Simulation summary

orthorhombic Cd2Zn2S3Te (#38), at a pressure of 4 GPa; HISS; calculated band gap 1.54 eV
rhombohedral ScAl3N4 (#160); r2SCAN+D3(BJ)-ATM; volume 11.3 Å³ per atom